rev-vdW-DF2 predicts that GaCl3 adsorbed on bare CoSi2(111), ending in a Si-Co-Si trilayer (coverage 0.91 per nm², intact) (remark: not checked against measurements; partly dissociated, with a bond stretched by over 18%; counts from the monomer, though the vapour can be largely dimers; at best metastable, as a reacted form is lower in r2SCAN+rVV10) has an adsorption energy (negative if bound) of -1.99 eV.